Calculated properties

[HSE06 on r²SCAN geometries] amorphous InGaZnO4 of low density (4.75 g/cm³), Ga atom (neighbours O at 1.81, 1.84 and 1.87 Å; H at 1.63 Å; nearest metal Zn at 3.03 Å; 1.63 Å from the defect) at an O vacancy holding one H (charge +1; as H on metal; the missing O was bonded to 2 In and 1 Ga; nearest metals Ga at 1.8 Å, In at 2.3 Å, In at 2.7 Å, Zn at 3.2 Å and In at 3.5 Å) (remark: such values missed their lab check; a learned potential made the glass; the sign means little, as η is near 1): nuclear quadrupole coupling constant C_Q of ⁷¹Ga = -8.3 MHz, electric-field-gradient (EFG) asymmetry η = 0.98
[DD-r²SCAN + one-dimensional multiphonon theory with HSE06 coupling] β-Ga2O3 (C2/m), carbon on the oxygen site (C_O), O site in a shell of 4 Ga, mean radius 2.01 Å, charge states -1 and -2 with net moments of 1 μB and 0 μB respectively, the -1 state being metastable (remark: other routes probably dominate; such values missed their lab check badly, and real capture can be far faster): σn (direct multiphonon, 300 K, q = -1) = 1.1e-20 cm²
[harmonic transition-state theory on optB88-vdW//rev-vdW-DF2] decomposition of surface-bound CH2N to surface-bound HCN and hydrogen adatom on Co(0001) (remark: the same calculation in rev-vdW-DF2 missed its lab check on barriers): log10 k_fwd (s⁻¹) at 200 °C = 5.1, log10 k_fwd (s⁻¹) at 300 °C = 6.5, log10 k_fwd (s⁻¹) at 400 °C = 7.5, log10 of the backward rate constant in site⁻¹ s⁻¹ at 300 °C and unit coverages = 4.4
[binary-encounter-Bethe (BEB) theory on Hartree-Fock orbitals with an ωB97M-V threshold] gaseous RuOCl4, name: tetrachlorooxoruthenium (remark: not checked against measurements; Hartree-Fock's electronic state may differ from DFT's): ionization rate constant Kiz for Maxwellian electrons at Te = 2 eV = 2e-16 m³/s, ionization rate constant Kiz for Maxwellian electrons at Te = 3 eV = 2.2e-15 m³/s, ionization rate constant Kiz for Maxwellian electrons at Te = 5 eV = 1.7e-14 m³/s, ionization rate constant Kiz for Maxwellian electrons at Te = 10 eV = 1e-13 m³/s